With DFT (LDA), we obtain for Ti5Ni4Pd2Al (Imm2) a density of states within about 0.4 eV of the Fermi level of 1.102 states/eV per atom and a largest spin moment on one atom of 0.000 μB.

Calculations on Ba2Sn2S5O (I4/mmm) with DFT-PBEsol (remark: doubtful) yield a density of states within about 0.4 eV of the Fermi level of 0.384 states/eV per atom.

Calculations on Cd_Cu in Y2CuTe (P2_1/m) (substituted fraction x = 1/8) with TM yield a density of states within about 0.4 eV of the Fermi level of 0.734 states/eV per atom.

With optB88-vdW, we obtain for Fe5Pt6Ni (Cmmm) a density of states within about 0.4 eV of the Fermi level of 0.854 states/eV per atom, a spin polarisation near the Fermi level of -49.59 % and a largest spin moment on one atom of 3.054 μB.

Calculations on Sn_Mg (site 4 of 4) in Ba3SrMg8 (R3m) (substituted fraction x = 1/32) with DFT-PBEsol yield a density of states within about 0.4 eV of the Fermi level of 0.827 states/eV per atom.

With r²SCAN+SOC, we obtain for Cl_Te (site 2 of 2) in Ta2MoSe4Te2 (P3m1) (substituted fraction x = 1/8) (remark: doubtful: the cells may differ in a second way, such as a distortion that only some of them made, so their differences needn't come from the stated change) a density of states within about 0.4 eV of the Fermi level of 0.506 states/eV per atom.

With DFT-PBEsol, we obtain for W_Nb in NbCo4Ni (F-43m) (substituted fraction x = 1/4) a density of states within about 0.4 eV of the Fermi level of 1.476 states/eV per atom, a spin polarisation near the Fermi level of -51.57 %, a net spin moment of the cell of 14.09 μB and a largest spin moment on one atom of 0.961 μB.

Calculations on Se_S[0] in TiPt2S2Se4 (P-3m1) (cell size N_atoms = 36) with r²SCAN+D3(BJ) yield a density of states within about 0.4 eV of the Fermi level of 0.288 states/eV per atom.

Calculations on Ca2Pt3CuGa4 (P-4m2) with r²SCAN-L yield a density of states within about 0.4 eV of the Fermi level of 0.483 states/eV per atom.

Calculations on Ba_La in MgLaRhGe2 (I-4m2) (substituted fraction x = 1/5) with DFT-HSE06 yield a density of states within about 0.4 eV of the Fermi level of 0.411 states/eV per atom.

With TM, we obtain for V_Sn[0] (4-fold site) in Sn2In3AuS8 (R3m) (cell size N_atoms = 28) a density of states within about 0.4 eV of the Fermi level of 0.245 states/eV per atom.

Calculations on YHfIr2 (P4/mmm) with GAM yield a density of states within about 0.4 eV of the Fermi level of 0.624 states/eV per atom.